free-standing rutile (P42/mnm) TiO2(100) slab with 6 cation layers, 2×2 cell (54 Å²), 1 O on each side, each exchanged for 2 Cl
functional: one-shot HSE06 on r²SCAN+rVV10 orbitals and geometries
remark: not checked against measurements; these methods wrongly put other TiO2 phases below rutile
E_rel (ref. bulk P42/mnm rutile + free HCl + free H2O, T = 0 K): 169.3 meV per cation